## ZrNiP2 [P4/nmm]
r2SCAN meta-GGA results
mass density: 6.08 g/cm^3
ΔE vs. competing phases: 25 meV/atom
E_coh per atom: 5.31 eV/atom
N(EF): 0.25 per eV per atom

## AgCuIn2Sn2S8 [Imm2]
HSE06 with spin-orbit coupling results
calculated bandgap energy: 1.4 eV